DFT results

Formula	Space group	System	Method	Lowest antisite pair formation energy [eV]
Ga2GeTe	I-42d	-	r2SCAN+rVV10	0.60
cubic Sm4NiZn	F-43m	-	DFT-r2SCAN	0.72
SrPd6Al4	P-6m2	-	DFT-r2SCAN	1.32
orthorhombic HfSnO4	Cmmm	-	DFT-r2SCAN	0.23
tetragonal Fe3CoAl4	I4/mmm	elements: metals	DFT-r2SCAN	-0.19
tetragonal ZnBeTe2	P-4m2	-	DFT-r2SCAN	-0.07
tetragonal KInTe2	I4/mcm	-	r2SCAN+rVV10	2.88
tetragonal AgCuZnSiTe4	I-4	-	DFT-r2SCAN	-0.04
tetragonal PbSnTe2	P4/mmm	-	DFT-r2SCAN	-0.03
orthorhombic Zr4CuN2	Cmcm	-	DFT-r2SCAN	4.07
hexagonal BaZnOTe	P63mc	-	DFT-r2SCAN	3.62
tetragonal Mn7ZnN2	P4/mmm	-	DFT-r2SCAN	0.38
D022 TiAl3	-	-	DFT-r2SCAN	2.07
monoclinic FeCo4Ga	C2/m	-	DFT-r2SCAN	0.01
monoclinic Sc8RePt2	C2/m	-	DFT-r2SCAN	0.19
tetragonal Mo2Si	I4/mcm	-	DFT-r2SCAN	3.54